First-principles data

Crystal  Case  Method  Remark  Result
aqueous reaction H2O + H4O6Si4 (SMILES O1[SiH]2O[SiH]3O[SiH]1O[SiH](O2)O3) → H6O7Si4 (SMILES O[SiH]1O[SiH]2O[SiH](O)O[SiH](O1)O2)  undissociated molecules at 1 mol/L in pure water, no explicit solvent  PBE0-D3(BJ)/SMD//B3LYP-D4  checked against only a few measurements  Gibbs energy of reaction at 25 °C -56.9 kJ/mol
the aqueous reaction H2O2 + [B(OH)3(OOH)]⁻ → H2O + [B(OH)2(OOH)2]⁻  undissociated molecules at 1 mol/L in pure water, no explicit solvent  DLPNO-CCSD(T)/CBS//B3LYP-D4 plus ωB97M-V/SMD solvation  checked against only a few measurements  Gibbs energy of reaction at 25 °C -12.2 kJ/mol
the aqueous reaction Si(OH)2(CH3)(OSiH3) + HCl → SiCl(OH)2(CH3) + SiH3(OH)  undissociated molecules at 1 mol/L in pure water, no explicit solvent  ωB97M-V/SMD//B3LYP-D4  checked against only a few measurements  Gibbs energy of reaction at 25 °C 8.1 kJ/mol; electronic energy of reaction 9.4 kJ/mol
conversion of NH₃ + Si(OH)₃(N(SiH₃)₂) to Si(OH)₃(NH₂) + SiH₃(NHSiH₃) in water  undissociated molecules at 1 mol/L in pure water, no explicit solvent  ωB97M-V/C-PCM//B3LYP-D4  checked against only a few measurements  Gibbs energy of reaction at 25 °C 8.0 kJ/mol
conversion of HCl + Hf(NH₂)₃(NHHf(NH₂)₃) to HfCl(NH₂)₃ + Hf(NH₂)₄ in water  undissociated molecules at 1 mol/L in pure water, no explicit solvent  ωB97M-V/SMD//B3LYP-D4  checked against only a few measurements  Gibbs energy of reaction at 25 °C -109.9 kJ/mol; electronic energy of reaction -104.9 kJ/mol
conversion of SiHF(SiH₃)₂ and H₂O to SiHF(OH)(SiH₃) and SiH₄ in an aqueous medium  undissociated molecules at 1 mol/L in pure water, no explicit solvent  PBE0-D3(BJ)/SMD//B3LYP-D4  checked against only a few measurements  Gibbs energy of reaction at 25 °C -91.4 kJ/mol
the aqueous reaction HF + Si(OH)3(OAs(OH)2) → As(OH)3 + SiF(OH)3  undissociated molecules at 1 mol/L in pure water, no explicit solvent  PBE0-D3(BJ)/SMD//B3LYP-D4  checked against only a few measurements; the continuum hydrates HF too weakly  Gibbs energy of reaction at 25 °C -40.8 kJ/mol
the aqueous reaction HF + SiH(SiH3)(OSiH3)2 → SiHF(OSiH3)2 + SiH4  undissociated molecules at 1 mol/L in pure water, no explicit solvent  ωB97M-V/SMD//B3LYP-D4  checked against only a few measurements; the continuum hydrates HF too weakly  Gibbs energy of reaction at 25 °C -167.2 kJ/mol; electronic energy of reaction -161.9 kJ/mol